Calculated properties

Crystal  Symmetry  Case  Theory  Remark  Result
Zn2SeS  P-4m2  -  PET-MAD-S 1.6 (machine-learned potential)  -  energy of mixing from ZnS and ZnSe in the F-43m structure 10.92 meV/atom
TaPt8  I4/mmm  -  HISS  -  volume 15.1 Å³ per atom
NbRhCo2  P4/mmm  -  r²SCAN  -  density of states within about 0.2 eV of the Fermi level 0.701 states/eV per atom; mean Fermi velocity 3.502 10⁵ m/s
LiSnBr3  P21/m  -  GAM  doubtful: it includes the strain energy of another functional's geometry  formation energy -1.13 eV per atom
V3Cu  Cmmm  at 10 gigapascals  r²SCAN  without LO-TO splitting  highest zone-center phonon 308 cm⁻¹
Nb2S5  C2/m  -  GGA-PBEsol  -  lowest optical phonon at the zone centre (negative if imaginary) 13.98 cm⁻¹
RhNi2Zn3  P4/mmm  -  GGA-PBEsol  -  volume 12.0 Å³ per atom
Ti3Fe3Ir3InGa2  Imm2  -  vdW-DF-C09  -  density of states within about 0.4 eV of the Fermi level 0.409 states/eV per atom